Simulation summary

CCuNaO3 (P21/m, No. 11), gap: HSE06, wavelength: 589, thickness: 500 by r²SCAN with independent particles and HSE06's gap, at 589 nm -> index of refraction at λ = 589 nm (if hν is below the direct bandgap) 1.90, Δn at 589 nm (for hν < direct Eg) 0.345
BaBO2(OH) (P21/c), gap: HSE06, wavelength: 589, thickness: 500 by r²SCAN with independent particles and HSE06's gap, at 589 nm -> index of refraction at λ = 589 nm (if hν is below the direct bandgap) 1.72, Δn at 589 nm (for hν < direct Eg) 0.120
tetragonal BaO2, gap: HSE06, wavelength: 589, thickness: 500 by r²SCAN+rVV10 with independent particles and HSE06's gap, at 589 nm -> index of refraction at λ = 589 nm (if hν is below the direct bandgap) 1.85, Δn at 589 nm (for hν < direct Eg) 0.144
Zn(HCO2)(OH) (Cc), gap: HSE06, wavelength: 589, thickness: 500 by r²SCAN with independent particles and HSE06's gap, at 589 nm -> index of refraction at λ = 589 nm (if hν is below the direct bandgap) 1.63, Δn at 589 nm (for hν < direct Eg) 0.168